| crystal | symmetry | system | method | remark | substitution energy [eV] |
|---|---|---|---|---|---|
| D022 NbPd3 | I4/mmm, #139 | Hf substituting for Nb, 1/9 substitution | HSE06 | - | -1.76 |
| Cu2HgI4 | P-42m, #111 | Br substituting for I, 1/16 substitution | r²SCAN | - | -0.20 |
| Y2CuO4 | Cmce | Lu substituting for Y, 1 in 8 | r²SCAN+SOC | doubtful: it includes the strain energy of another functional's geometry | 0.16 |
| Ta2NbN3 | P-6, #174 | W substituting for Nb, 1/6 substitution | PBEsol | - | 2.49 |
| cubic perovskite TlMnCl3 | Pm-3m, #221 | O substituting for Cl, 1/18 substitution | PBEsol | - | -0.02 |
| CdZn5S2Se4 | P3m1, #156 | P substituting for Se (site 1 of 4), 1/12 substitution | SG4 | - | 1.91 |
| MgMoRh2 | P4/mmm | In substituting for Mg, 1 in 8 | r²SCAN+SOC | doubtful: it includes the strain energy of another functional's geometry | -0.28 |
| Zr2ZnSi | C2, #5 | Mo substituting for Zr (next to 3 Si and 4 Zn), 1/14 substitution | vdW-DF-cx | doubtful: it includes the strain energy of another functional's geometry | 1.35 |